{"formula": "diffusion of the Ta vacancy along the (11-21) twin boundary in WC-type TaN", "xc": "RPBE", "remark": "not checked against measurements", "segregation energy referenced to the identical defect in bulk TaN (negative values favor segregation) [eV]": -0.94}